Formula  Symmetry  System  lab value  Functional  Result
orthorhombic ordered Ge₀.₂₅Si₀.₇₅O₂(001) slab  Immm, no. 71  9.1 Å thin film  -  PBE+D3(BJ)  ionization energy 7.46 eV
3C-SiC(110) slab  F4̄3m, no. 216  H-terminated 13.9 Å slab  bulk SiC (3C, F-43m): band gap 2.36 eV (approximate)  DFT-PBEsol  theoretical band gap 1.56 eV
InHf₂C MAX phase  P6₃/mmc, no. 194  silver atom occupying an indium lattice site, substitution level 1/8  -  rev-vdW-DF2  density of states within about 0.4 eV of the Fermi level 0.347 states/eV per atom
wurtzite MgSe(112̄0) slab  -  10.5 Å thin film  -  HSE06@PBE  electron affinity 3.15 eV